1. the aqueous equilibrium [Sc(H2O)7]³⁺ + NO3⁻ ⇌ [Sc(NO3)(H2O)5]²⁺ + 2 H2O, ligand, in any protonation state: nitrate: PBE0-D3(BJ)/SMD//B3LYP-D4 with 12 explicit outer waters (remark: the same calculation in ωB97M-V/SMD missed its lab check; the method's mean absolute error on like measurements is 2.2 log units; a species may have a lower form) log₁₀ K_bind (25 °C) 4.7
2. gas-phase dissociation ZnEt2(OH2) → ZnEt(OH2) + C2H5: r²SCAN-D4//ωB97X-D3(BJ) (remark: not checked against measurements) dissociation energy at 0 K 2.65 eV